Crystal; Space group; System; Theory; Remark; Theoretical bandgap [eV]
NbCs₂SeCl₅(100) surface; I4mm; slab thickness = 14.6 Å; HSE06; -; 2.77
SrAg2Al2; P4/nmm; -; PBEsol; -; 0.00
Ca₆Sr; R-3; -; HSE06; -; 0.00
Ni₈Co₄Fe; C2/m; -; PBEsol+DMFT; -; 0.00
NiY₂Ge₃; P6/mmm; -; PBEsol; -; 0.00
Zn₂Fr₂Te₃; C2/m; -; PBEsol; -; 0.53
RhTa₂Zr₂(110) surface; I4/mmm; slab thickness = 4.7 Å; HSE06; -; 0.00
Y6RuRh5; Cmmm; -; HSE06; -; 0.00
ScTiGe4; -; (010) film, about 9 Å thick (on the ordered crystal's own axes), with Lu for the outermost Sc; HSE06; -; 0.00
Mo₂V₇(100) surface; C2/m; slab thickness = 13.5 Å; HISS; -; 0.00
AuLiC₂(11-20) surface; P-6m2; slab thickness = 13.1 Å; HSE06; -; 2.14
CrCoP₂(001) surface; P2₁/m; slab thickness = 5.8 Å; HSE06; -; 0.00
HfTi4MoN6; C2/m; (100) surface, 13.6 Å film; OFR2; -; 0.00
Sn₆Ge₂Te₅Se₃; Immm; -; r2SCAN; -; 0.00
ZnAg₂Pd₂; I4/mmm; -; LDA; -; 0.00
CrMn2Ni; Fm-3m; (110) surface, 4.0 Å film; PBEsol; doubtful; 0.00
Cd₃ZnCa₄Ba₄; Cm; -; HSE06; -; 0.00
Zn₂Cu₄Ca; -; slab model of the (101) surface, approximately 8 Å thick, indexed in the ordered unit cell, with Mn on the outermost Cu sites; HSE06; -; 0.00
Mn₂MgO₈; P-3m1; atomically thin sheet, 1-layer-thick film; mTASK; -; 2.50
AlGaCu(100) surface; P4/nmm; slab thickness = 16.3 Å; HSE06; -; 0.00
Ti₄C₃Bi(11-20) surface; R-3m; slab thickness = 6.3 Å; PBEsol; -; 0.00
InMgLi₂; Fm-3m; -; HSE12s+SOC; -; 0.00
AuMn₂C(11-20) surface; R-3m; slab thickness = 8.6 Å; r2SCAN; -; 0.00
TaTlSe₃(001) surface; Pnma; slab thickness = 22.1 Å; HSE06; -; 0.90